Computed values

## 4-layer stack of H-MoTe2 in AbA BcB CbC AcA stacking, atomic planes listed from the bottom, A/B/C for anions and a/b/c for cations
rev-vdW-DF2 results
remark: not checked against measurements
a (constrained to the monolayer lattice constant aML): 3.523 angstrom
interlayer adhesion energy per interface: 23.21 meV Å⁻²
potential step (top vacuum minus bottom vacuum): 0.0 mV
out-of-plane 2D polarization (positive upward): 0.000 pC/m

## 5-layer stack of MoS2 in AbA BcB CbC BaB AcA stacking, atomic planes listed from the bottom, A/B/C for anions and a/b/c for cations
r2SCAN+rVV10 results
a (constrained to the monolayer lattice constant aML): 3.171 angstrom

## three-layer MoS2/WS2/MoS2 van der Waals heterostructure with the bottom-to-top stacking sequence AbA BaB AbA, stacking sequence read from the bottom up, capital letters denote anions, lattice-matched by strain
LDA results
remark: not checked against measurements
a-axis lattice constant: 3.124 angstrom
potential step (top vacuum minus bottom vacuum): 0.0 mV
out-of-plane 2D polarization (positive upward): 0.000 pC/m

## an α-In2Se3-type monolayer of Ga2S3, at -2% biaxial strain, relaxed from a polar start, fourfold metal below and sixfold above
LDA results
remark: not checked against measurements
a-axis lattice constant: 3.484 angstrom
out-of-plane distance Δz between the two surface atomic planes: 5.95 angstrom
height of the middle anion above the metals' mean: 0.326 Å
out-of-plane 2D polarization (positive upward): -13.76 pC/m
electrostatic potential difference (top vacuum minus bottom vacuum): -1.554 V
mean in-plane 2D stress (positive if tensile): -3.39 N/m

## R-stacked bilayer MoSe2 sliding from the AbA BcB to the AbA CaC configuration, under +1% biaxial strain, stacking listed bottom to top, anions in uppercase
optB86b-vdW results
remark: not checked against measurements
in-plane lattice constant held at that of the equally strained single layer: 3.324 angstrom
change in the electrostatic potential rise from the vacuum below to the vacuum above: 112.3 mV
2D ferroelectric polarization (half the magnitude of the out-of-plane dipole change per area on switching): 0.497 pC/m
single-layer 2D elastic constant C11: 107.9 N/m
single-layer 2D elastic constant C12: 23.8 N/m

## a 5-layer stack of WSe2 in AbA CaC AbA BcB CaC stacking, sites lettered from the bottom, anions in capitals
optB86b-vdW results
remark: not checked against measurements
a (constrained to the monolayer lattice constant aML): 3.297 angstrom
interlayer adhesion energy per interface: 24.83 meV Å⁻²
potential step (top vacuum minus bottom vacuum): -101.8 mV
out-of-plane 2D polarization (positive upward): -0.901 pC/m

## antiparallel PtSe2 homobilayer switching from AbC AcB to AbC BaC stacking by interlayer sliding, under +4% biaxial strain, stacking listed bottom to top, anions in uppercase
LDA results
remark: not checked against measurements
in-plane lattice constant held at that of the equally strained single layer: 3.826 angstrom
change in the electrostatic potential rise from the vacuum below to the vacuum above: -191.0 mV
2D ferroelectric polarization (half the magnitude of the out-of-plane dipole change per area on switching): 0.846 pC/m
E_barrier for interlayer sliding: 39.59 meV per unit cell
area-normalised energy barrier to interlayer sliding: 3.123 meV Å⁻²
peak shear stress between the layers: 711 MPa

## antiparallel bilayer of boron phosphide on WS2 sliding from AbA Ba to AbA Cb stacking, stacking sequence read from the bottom up, capital letters denote anions, lattice-matched by strain
optB86b-vdW results
remark: not checked against measurements
a-axis lattice constant: 3.190 angstrom
change in the electrostatic potential rise from the vacuum below to the vacuum above: 133.9 mV
2D ferroelectric polarization (half the magnitude of the out-of-plane dipole change per area on switching): 0.593 pC/m

## stack of α-In2Se3-type In2S3 (fourfold side up), α-In2Se3-type In2S3 (fourfold side up) and α-In2Se3-type In2S3 (fourfold side down) (bottom to top) in AcBbA BaCcB CaAbC stacking, atomic planes listed from the bottom, A/B/C for anions and a/b/c for cations
LDA results
remark: not checked against measurements
a (constrained to the monolayer lattice constant aML): 3.824 angstrom

## parallel bilayer of MoSe2 on WSe2 sliding from AbA BcB to AbA CaC stacking, stacking sequence read from the bottom up, capital letters denote anions, lattice-matched by strain
rev-vdW-DF2 results
remark: not checked against measurements
a-axis lattice constant: 3.296 angstrom
change in the electrostatic potential rise from the vacuum below to the vacuum above: 107.2 mV
2D ferroelectric polarization (half the magnitude of the out-of-plane dipole change per area on switching): 0.474 pC/m

## a bilayer of α-In2Se3 (fourfold side up) on α-In2Se3 (fourfold side down) sliding from AbBcA BaCcB to AbBcA CbAaC stacking, under a vertical pressure of 8 GPa, sites lettered from the bottom, anions in capitals
LDA results
remark: not checked against measurements; a layer's own planes slip at some shifts, so it may keep its form only by symmetry; the stacking is a saddle in r2SCAN+rVV10 once the layers' own planes may shear
a (constrained to the monolayer lattice constant aML): 3.982 angstrom

## two-layer stack of ZrSe2 over GaSe in parallel orientation with interlayer slip from AbbA BcA to AbbA CaB, stacking sequence read from the bottom up, capital letters denote anions, lattice-matched by strain
rev-vdW-DF2 results
remark: not checked against measurements
a-axis lattice constant: 3.776 angstrom
change in the electrostatic potential rise from the vacuum below to the vacuum above: 116.6 mV
2D ferroelectric polarization (half the magnitude of the out-of-plane dipole change per area on switching): 0.516 pC/m